{"compound": "MgZnO2 (Pmc21) with F on 6.25% of the O sites (2.6×10²¹ cm⁻³)", "system": "ordered alloy, periodic array of neutral dopants, site beside 2 Mg and 2 Zn, at the undoped r2SCAN lattice, site symmetry m, no spin-orbit coupling", "method": "TASK on r2SCAN geometries", "remark": "not checked against measurements; another form is close in energy, and other methods may prefer it", "shift of the valence band maximum on doping, referenced to the host atomic cores [eV]": -0.112, "Bloch spectral weight of the VB edge [%]": 85, "VBM weight on F [%]": 0.1, "doping-induced conduction band edge shift (aligned at the host cores) [eV]": -0.336, "spectral weight retained by the conduction band edge [%]": 98, "CBM weight on F [%]": 2.0}
{"compound": "heavily selenium-doped SnO2 (P42/mnm) with 1.04% oxygen-site substitution (5.7×10²⁰ cm⁻³)", "system": "periodic array of neutral dopants, undoped r2SCAN lattice, site symmetry m, no SOC", "method": "TASK on r2SCAN geometries", "remark": "not checked against measurements; another form is close in energy, and other methods may prefer it", "shift of the valence band maximum on doping, referenced to the host atomic cores [eV]": -0.037, "Bloch spectral weight of the VB edge [%]": 92, "VBM weight on Se [%]": 0.8, "doping-induced conduction band edge shift (aligned at the host cores) [eV]": 0.051, "spectral weight retained by the conduction band edge [%]": 98, "CBM weight on Se [%]": 0.9}
{"compound": "SiGe (F-43m) with Cd on 6.25% of the Si sites (1.5×10²¹ cm⁻³)", "system": "ordered alloy, periodic array of neutral dopants, at the undoped r2SCAN lattice, no spin-orbit coupling", "method": "TASK on r2SCAN geometries", "remark": "not checked against measurements", "shift of the valence band maximum on doping, referenced to the host atomic cores [eV]": 0.547, "Bloch spectral weight of the VB edge [%]": 71, "VBM weight on Cd [%]": 9.9, "doping-induced conduction band edge shift (aligned at the host cores) [eV]": 0.163, "spectral weight retained by the conduction band edge [%]": 94, "CBM weight on Cd [%]": 2.1}
{"compound": "carbon-doped GaP (F-43m) with a dopant concentration of 7.7×10²⁰ atoms/cm³ (3.12% of the phosphorus replaced)", "system": "periodic charge-neutral doping, pristine r2SCAN lattice constants, SOC not included", "method": "HSE06 on r2SCAN geometries", "remark": "not checked against measurements", "shift of the valence band maximum on doping, referenced to the host atomic cores [eV]": 0.071, "Bloch spectral weight of the VB edge [%]": 99, "VBM weight on C [%]": 2.1, "doping-induced conduction band edge shift (aligned at the host cores) [eV]": 0.050, "spectral weight retained by the conduction band edge [%]": 98, "CBM weight on C [%]": 0.4}